Calculated properties

am-InGaZnO4, O atom (of a hydroxyl; neighbours In at 2.05 Å (which has 5 O), In at 2.15 Å (6 O); H at 0.999 Å; 1.0 Å from the defect) at an O vacancy holding two H (charge +2; as one H on metal and a hydroxyl; the missing O was bonded to 3 In and 1 Zn; nearest metals Zn at 1.7 Å, In at 2.2 Å, In at 2.3 Å, In at 2.5 Å and Zn at 3.0 Å) / HSE06 ΔSCF on r²SCAN geometries (remark: a learned potential made the glass; without the cell's charged background, about 0.2 eV higher per unit of positive charge) / O 1s core-level shift (CLS) from the mean O binding energy in the pristine film: 0.46 eV
OH-terminated amorphous SiO2 (4.1 OH nm⁻²), O atom (in C2F3O2; bonded to C, and to Si of the surface) of the adsorbed product of the step OH* + CF3COOH → O2CCF3* + H2O, coverage 0.69 per nm² / HSE06 ΔSCF on r²SCAN+rVV10 geometries (remark: not checked against measurements; one small patch, and a learned potential made the glass; the surface is metastable, as it has a lower form; the product may have lower forms) / ΔE_B(O 1s) relative to C-bonded O in CF3COOH gas: 0.32 eV